YAuS₂ (space group R-3m) (carriers: holes) was studied in PBEsol, with HSE06's band energies, where its relative contribution of acoustic modes to the resistivity of holes, to the nearest 5% equals 0.00 % and its hole density-of-states effective mass (HSE06 bands) equals 0.51 m_0. tungsten sulfoselenide (space group P-3m1) (carriers: holes) was studied in PBEsol, with HSE06's band energies, where its relative contribution of acoustic modes to the resistivity of holes, to the nearest 5% equals 40 % and its hole density-of-states effective mass (HSE06 bands) equals 0.67 m_0. ZnBe3Se4 (space group I-42m) (carriers: holes) was studied in PBEsol, with HSE06's band energies, where its relative contribution of acoustic modes to the resistivity of holes, to the nearest 5% equals 5 % and its hole density-of-states effective mass (HSE06 bands) equals 0.59 m_0.